Compound  Space group  Case  Theory  Remark  Result
Hf₂MoPd(110)  Fm3̄m  11.5 Å thick film  DFT-LDA  -  WF 4.50 eV
Rb3AuSn4  Pmmn  -  GGA-PBEsol  -  volume per atom 38.2 Å3/atom
Ti₅Ru₆Al  Immm  neutral v_Ru (next to 1 Al and 7 Ti), supercell of 24 atoms  r2SCAN meta-GGA  -  DOS within ~0.4 eV of EF 0.456 states/eV per atom
LaRhAsO  P4/nmm  (100) surface, 6.1 Å film  DFT-LDA  doubtful: it includes the strain energy of another functional's geometry  surface energy σ 1.29 J/m2
YSc₂Pd₄Zn  R3̄m  -  PET-OMAD-S (machine-learned potential)  -  lowest ω_opt(Γ) (< 0 if imaginary) 52.87 1/cm
high-pressure clinoenstatite (MgSiO3)  C2/c  Ag substituting for Si, 1 in 8  r2SCAN meta-GGA  -  substitution energy E_sub 11.78 eV
Zn₄SSe₃  P4̄3m  Sb_S, substituted fraction x = 1/4  HSE06 hybrid DFT  -  calculated largest Eg near the Fermi energy 2.013 eV; calculated energy gap between occupied and unoccupied states 0.000 eV
ScRh₂Pt  P4/mmm  -  SevenNet-0 (machine-learned potential)  -  formation energy per atom -0.76 eV per atom